hybrid DFT (HSE06) gives wurtzite-derived BeSiN<sub>2</sub> a calculated direct band gap of 6.67 eV. DFT (r2SCAN) gives tetragonal ScGeO (space group P4/nmm) a modulus of rigidity of 51 GPa and an elastic modulus (E) of 132 GPa. DFT (r2SCAN) predicts that orthorhombic Rh<sub>5</sub>Ga<sub>2</sub>Si (space group Pbam) has a mean atomic volume of 13.5 Å³/atom. DFT (r2SCAN) gives tetragonal Hf<sub>2</sub>Rh<sub>3</sub>Cd (space group P4/mmm) a mean atomic volume of 16.9 Å³/atom. r²SCAN+rVV10 predicts that the (001) surface of AgAlSiSe4 (space group I-4) has a specific surface energy of 0.41 J/m². r²SCAN+rVV10 predicts that AlSbI6 (space group C2/m) has a formation energy of -0.55 eV atom⁻¹. DFT (r2SCAN) predicts that hexagonal Zr<sub>5</sub>Pb<sub>3</sub>As (space group P6<sub>3</sub>/mcm) has a density of 9.56 g/cm^3, a ΔE vs. competing phases of -53 meV/atom, a cohesion energy of 5.08 eV atom⁻¹ and a density of states at the Fermi level of 0.44 per eV per atom. r²SCAN+rVV10 gives zinc-blende MgSe (space group F-43m) a (001) surface energy (lowest-energy termination) of 0.951 J/m². DFT (r2SCAN) gives monoclinic Al<sub>72</sub>O<sub>71</sub>N<sub>24</sub>S (space group Cm) a formation energy of -2.75 eV atom⁻¹. hybrid DFT (HSE06) gives tetragonal In<sub>2</sub>SbP (space group P-4m2) a calculated bandgap of 0.33 eV. r²SCAN+rVV10 gives monoclinic C<sub>6</sub>N<sub>4</sub> (space group P2<sub>1</sub>/c) a formation energy of 0.65 eV atom⁻¹. RPBE gives the tetragonal Sr<sub>2</sub>Pd<sub>2</sub>Pt<sub>2</sub>P<sub>3</sub>(114) surface (space group I-4m2) a DFT-RPBE adsorption energy E<sub>ads</sub> of H of -0.19 eV, a DFT-RPBE adsorption energy E<sub>ads</sub> of S of -0.633 eV and a RPBE adsorption energy difference E<sub>ads</sub>(H) − E<sub>ads</sub>(S) of 0.44 eV. hybrid DFT (HSE06) gives orthorhombic Hf<sub>8</sub>RuTe<sub>6</sub> (space group Pmmn) a calculated bandgap of 0.00 eV. DFT (r2SCAN) gives tetragonal Sr<sub>2</sub>AgScO<sub>4</sub> (space group P4/mmm) a donor level depth E<sub>C</sub> − E<sub>D</sub> (hydrogenic model) of 67.9 meV, an a<sub>B</sub>* of a hydrogen-like donor of 4.9 Å and a total (electronic + ionic) dielectric constant ε<sub>0</sub> for screening of a point charge of 24.5. DFT (r2SCAN) predicts that Fe3Ir8 (space group C2/m) has a calculated bandgap of 0.00 eV. r²SCAN+rVV10 predicts that cubic Li<sub>2</sub>Co<sub>3</sub>NbO<sub>8</sub> (space group P4<sub>3</sub>32) has a density of 5.16 g/cm^3, a ΔE vs. competing phases of 46 meV/atom and a cohesion energy of 5.39 eV atom⁻¹.